DFT results

1. otherwise H-terminated Si(001)-(2×1), reaction CH3* + H* → CH4(g) (recombinative desorption) at facing atoms of two dimer rows (Ge-CH3 and Ge-H), periodic surface cell, 2.36 nm²: r2SCAN+rVV10 (remark: this method missed its lab check on barriers; a state with two lone dangling bonds may have a lower, spin-polarized form) activation barrier (from the start of the path) 2.27 eV, reverse barrier (from the adsorbed products) 1.01 eV
2. amorphous indium gallium zinc oxide with an atomic ratio of In:Ga:Zn = 2:1:1, O atom (neighbours Ga at 1.88 Å (which has 5 O), In at 2.07 Å (6 O), In at 2.20 Å (6 O)), defect-free quenched configuration #1, spectral broadening 1 eV, measured ZnO peak used as the energy calibration standard: r2SCAN with a full core hole (remark: not checked against measurements; a learned potential made the glass) peak cross-section of the O K-edge absorption (1st of 4 peaks) 1.21 Mb, peak cross-section of the O K-edge absorption (2nd of 4 peaks) 0.60 Mb, peak cross-section of the O K-edge absorption (3rd of 4 peaks) 0.60 Mb, peak cross-section of the O K-edge absorption (4th of 4 peaks) 0.57 Mb